{"formula": "MoSeTe", "case": "2D sheet", "xc": "MACE-MPA-0 (machine-learned potential)", "lowest Γ-point phonon frequency excluding acoustic modes (imaginary reported as negative) [cm⁻¹]": 128.4}
{"formula": "GaS (gallium(II) sulfide)", "case": "2D sheet, in-plane uniaxial ε = -0.5%, ⊥ shortest lattice translation", "xc": "PET-MAD-S 1.6 (machine-learned potential)", "lowest Γ-point phonon frequency excluding acoustic modes (imaginary reported as negative) [cm⁻¹]": 69.64}
{"formula": "cubic Ca2MgOsO6", "sg": "Fm-3m, no. 225", "xc": "MACE-MPA-0 (machine-learned potential)", "lowest Γ-point phonon frequency excluding acoustic modes (imaginary reported as negative) [cm⁻¹]": -204.4}
{"formula": "rhombohedral ordered AlAs0.5Sb0.5", "sg": "R3m, no. 160", "xc": "SevenNet-l3i5 (machine-learned potential)", "lowest Γ-point phonon frequency excluding acoustic modes (imaginary reported as negative) [cm⁻¹]": 43.58}
{"formula": "SiO2", "sg": "P6322", "case": "at 2 GPa", "xc": "Tersoff (force field)", "lowest Γ-point phonon frequency excluding acoustic modes (imaginary reported as negative) [cm⁻¹]": -199.8}
{"formula": "trigonal ordered W0.5Mo0.5S0.5Te1.5", "sg": "P3m1, no. 156", "xc": "rev-vdW-DF2", "lowest Γ-point phonon frequency excluding acoustic modes (imaginary reported as negative) [cm⁻¹]": 23.25}
{"formula": "trigonal Al2NP", "sg": "P3m1, no. 156", "case": "biaxial ε∥ = -1.2%, (10-10) plane", "xc": "DFT (PBEsol)", "lowest Γ-point phonon frequency excluding acoustic modes (imaginary reported as negative) [cm⁻¹]": 143.3}
{"formula": "zinc-blende aluminium phosphide", "sg": "F-43m, no. 216", "case": "+2.25% [110]/[001] shear strain", "xc": "PET-OMAD-S (machine-learned potential)", "lowest Γ-point phonon frequency excluding acoustic modes (imaginary reported as negative) [cm⁻¹]": 429.2}
{"formula": "ZrTi2TaSi8", "sg": "C222", "xc": "PET-OMat-S (machine-learned potential)", "lowest Γ-point phonon frequency excluding acoustic modes (imaginary reported as negative) [cm⁻¹]": 107.0}
{"formula": "GeF2", "sg": "Pnma", "xc": "DFT (PBE)", "lowest Γ-point phonon frequency excluding acoustic modes (imaginary reported as negative) [cm⁻¹]": -96.46, "mean electronic dielectric constant ε∞": 2.788, "directionally averaged long-wavelength refractive index": 1.670}
{"formula": "tetragonal Zr2CN", "sg": "P4/mmm, no. 123", "case": "keeping the Ti2CN lattice", "xc": "r2SCAN meta-GGA", "lowest Γ-point phonon frequency excluding acoustic modes (imaginary reported as negative) [cm⁻¹]": 266.4}
{"formula": "Fe5Co4Pt2Ni3", "sg": "P4mm", "xc": "EAM (force field)", "lowest Γ-point phonon frequency excluding acoustic modes (imaginary reported as negative) [cm⁻¹]": 51.58}